[r2SCAN meta-GGA] orthorhombic palladium monosilicide, Sb as a dilute alloying solute: Sb solution energy E_sol = 1.06 eV, solution energy of Sb referenced to its chemical potential at saturation = 1.06 eV, volume change per Sb solute atom = 10.2 Å³
[r2SCAN+rVV10] GeScV [I4/mmm], spin-unpolarized: calculated band gap = 0.00 eV
[r2SCAN meta-GGA] 2H-zinc(II) selenide: bulk modulus K = 65 GPa [expt.: ZnSe (F-43m): bulk modulus = 64.57 GPa]
[r2SCAN+U] Sc2V3O8 [P-1]: E_form = -3.06 eV/atom
[the study of a defect (r2SCAN, against HSE06's band edges, with one trapped carrier's self-interaction removed)] orthorhombic barium titanium oxide, Na_{i} center: defect formation energy (DFE) with E_F at the center of the band gap, under defect-favoring growth conditions = 1.86 eV, interstitial formation energy at mid-gap (elemental reference) = 1.86 eV
[r2SCAN+rVV10] stibnite-type BiSbSe3: volume per atom = 28.3 Å³ per atom
[derived from HSE06, and from the study of doping limits (r2SCAN, against HSE06's band edges)] Cu2GeMgSe4 [I-4]: doping-limit window width = 0.50 eV
[r2SCAN meta-GGA] Sc3PN [Cmcm] (remark: the magnetic order is undecided): site magnetic moment (max.) = 0.06 μB, J_s = 0.06 T, spin polarization ratio at the Fermi energy (absolute value) = 12 %, E(lowest non-FM order) − E(FM) = 1 meV per magnetic atom
[HSE06 hybrid DFT] CdS4Sb2 [C2/m]: calculated band gap = 1.85 eV
[the study of doping limits (r2SCAN, against HSE06's band edges)] Ga3NO3 [Ima2]: VBM-referenced Fermi energy at the hole-doping limit = 2.35 eV, n-type pinning energy below the CBM = -0.15 eV
[r2SCAN+rVV10] SbZr2 [I4/mmm]: magnetic moment = 0.00 μ_B/atom
[r2SCAN+rVV10] CsHoS2 [R-3m]: volume per atom = 28.3 Å³ per atom